DFT results

Cl atom loss from gaseous BClI2 to form BI2
functional: CCSD(T)//ωB97X-D3(BJ)
remark: not checked against measurements
BDE at 0 K: 4.87 eV

gas-phase dissociation Ti(NH2)(NMe2) → Ti(NH2) + NMe2
functional: r2SCAN-D4//ωB97X-D3(BJ)
remark: not checked against measurements; a structure keeps a stray imaginary mode
BDE at 0 K: 3.49 eV